According to LDA, LiOH (P4/nmm, tetragonal) (+1% equibiaxial strain in (001)) has a hole mass (harmonic mean over directions) of 1.680 m_e, an energy relative to the unstrained cell of 0.391 meV/atom and a mean in-plane stress, positive in tension of 0.823 GPa.
At the PBEsol level, ZrSiC2 (R3m, rhombohedral) (pressurized to 2.5 GPa) shows a hole mass (harmonic mean over directions) of 0.872 m_e.
According to r2SCAN, tetragonal SrZrO3 (I4/mcm, tetragonal) (uniaxially strained by -3% along [110]) (remark: doubtful) has a hole mass (harmonic mean over directions) of 0.784 m_e.
According to rSCAN, yttrium indium gallium oxide (Y2InGaO6) (R3, rhombohedral) (remark: doubtful) has a hole mass (harmonic mean over directions) of 2.590 m_e.